Simulation summary

We ran B3LYP-D4/C-PCM on the intermediate in the aqueous oxidation of the Si-Ge bond of SiH3-GeH3 (a cluster model of SiGe) by H2O2 with F⁻ (3 further explicit waters, etchant at 1 mol/L, its parts already together, multistep oxidation; at this point: adduct) and found that its d(Si–Ge) for the bond to the leaving group is 2.526 Å, its new Si–O bond length is 1.913 Å and its bond angle between the newly attached and departing groups is 175 degrees.
When the third transition state in the aqueous cleavage of the Si-Ge bond of SiH2(OH)-GeH3 (a cluster model of SiGe) by F⁻ with NH4⁺ (3 further explicit waters, etchant at 1 mol/L, its parts already together, associative path; at this point: H transfer) is calculated with B3LYP-D4/C-PCM, the d(Si–Ge) for the bond to the leaving group is 4.156 Å and the imaginary frequency magnitude is 1103 1/cm.
We ran B3LYP-D4/C-PCM on the INT2 structure on the aqueous-phase pathway for Si–Ge scission of SiH(GeH3)2-GeH3 (a molecular model of SiGe) by the NH2O⁻ anion (3 further explicit waters, etchant at 1 mol/L, associative path; at this point: with the bond broken and a new group on the center) and found that its d(Si–Ge) for the bond to the leaving group is 3.157 Å, its new Si–O bond length is 1.729 Å and its bond angle between the newly attached and departing groups is 164 degrees.
When transition state 2 in the aqueous-phase scission of the Si-Ge bond of SiH2(OH)-GeH3, a cluster model of SiGe, by the HF2⁻ anion accompanied by NH4⁺ (3 further explicit waters, etchant at 1 mol/L, its parts already together, associative path; at this point: Si-Ge breaks) is calculated with B3LYP-D4/C-PCM, the d(Si–Ge) for the bond to the leaving group is 3.410 Å and the imaginary frequency magnitude is 56 1/cm.
We ran B3LYP-D4/C-PCM on the Si(OH)3-GeH3 cluster model of SiGe at the second transition state of NH3-mediated Si–Ge bond hydrolysis in water (3 further explicit waters, etchant at 1 mol/L, associative path; at this point: H transfer) and found that its d(Si–Ge) for the bond to the leaving group is 2.410 Å and its imaginary frequency magnitude is 566 1/cm.
When TS3 for Si–Ge bond cleavage in Si(OH)3-GeH3 (SiGe cluster model) by aqueous NH2O⁻ (3 further explicit waters, etchant at 1 mol/L, associative path; at this point: H transfer) is calculated with B3LYP-D4/C-PCM, the d(Si–Ge) for the bond to the leaving group is 4.182 Å and the imaginary frequency magnitude is 1367 1/cm.
When transition state 1 of aqueous Si-Ge bond cleavage in Si(GeH3)2(OH)-GeH3, modelling SiGe, by OH⁻ as the attacking anion with N(CH3)4⁺ as the cation (3 further explicit waters, etchant at 1 mol/L, its parts already together, associative path; at this point: Si-O forms) is calculated with B3LYP-D4/C-PCM, the d(Si–Ge) for the bond to the leaving group is 2.393 Å, the imaginary frequency magnitude is 62 1/cm, the length of the forming Si–O bond is 2.603 Å and the angle between the forming bond and the leaving-group bond is 77 degrees.
When Int2 of Si-Ge bond breaking in Si(GeH3)(OH)2-GeH3 by F⁻ in aqueous solution (cluster model of SiGe) (no further explicit waters, etchant at 1 mol/L, associative path; at this point: with the bond broken and a new group on the center) is calculated with B3LYP-D4/C-PCM, the d(Si–Ge) for the bond to the leaving group is 4.135 Å, the new Si–F bond length is 1.632 Å and the bond angle between the newly attached and departing groups is 98 degrees.
When the aqueous-phase intermediate of the oxidation of SiF3-Ge(SiH3)3, a SiGe cluster model, at its Si-Ge bond by H2O2 (3 further explicit waters, etchant at 1 mol/L, multistep oxidation; at this point: adduct) is calculated with B3LYP-D4/C-PCM, the d(Si–Ge) for the bond to the leaving group is 2.411 Å, the new Si–O bond length is 1.799 Å and the bond angle between the newly attached and departing groups is 85 degrees.
We ran B3LYP-D4/C-PCM on the third intermediate in the aqueous cleavage of the Si-Ge bond of SiF3-Ge(SiH3)3 (a cluster model of SiGe) by F⁻ (3 further explicit waters, etchant at 1 mol/L, associative path; at this point: with the bond broken and a new group on the center) and found that its d(Si–Ge) for the bond to the leaving group is 5.310 Å, its new Si–O bond length is 1.709 Å and its bond angle between the newly attached and departing groups is 37 degrees.
When the third transition state in the aqueous oxidation of the Si-Ge bond of SiF3-Ge(GeH3)3 (a cluster model of SiGe) by peracetic acid (3 further explicit waters, etchant at 1 mol/L, multistep oxidation; at this point: Ge-O forms, Si-Ge breaks and O-O breaks) is calculated with B3LYP-D4/C-PCM, the d(Si–Ge) for the bond to the leaving group is 2.472 Å and the imaginary frequency magnitude is 450 1/cm.
When the first saddle point on the reaction path for Si–Ge bond breaking by water with NH3 assistance in the water-solvated SiGe model cluster SiH(OH)2-GeH3 (3 further explicit waters, etchant at 1 mol/L, associative path; at this point: Si-O forms and H transfer) is calculated with B3LYP-D4/C-PCM, the d(Si–Ge) for the bond to the leaving group is 2.398 Å, the imaginary frequency magnitude is 589 1/cm, the length of the forming Si–O bond is 2.043 Å and the angle between the forming bond and the leaving-group bond is 86 degrees.
We ran B3LYP-D4/C-PCM on the second transition state in the aqueous cleavage of the Si-Ge bond of Si(GeH3)2(OH)-GeH3 (a cluster model of SiGe) by acid hydrolysis with H3O⁺ (3 further explicit waters, etchant at 1 mol/L, direct path with no adduct; at this point: 3 H transfers) and found that its d(Si–Ge) for the bond to the leaving group is 4.229 Å and its imaginary frequency magnitude is 872 1/cm.
When the first transition state in the aqueous cleavage of the Si-Ge bond of Si(GeH3)2(OH)-GeH3 (a cluster model of SiGe) by F⁻ with NH4⁺ (3 further explicit waters, etchant at 1 mol/L, its parts already together, associative path; at this point: Si-F forms) is calculated with B3LYP-D4/C-PCM (remark: the vibrations don't confirm a saddle), the d(Si–Ge) for the bond to the leaving group is 2.397 Å, the length of the forming Si–F bond is 2.442 Å and the angle between the forming bond and the leaving-group bond is 82 degrees.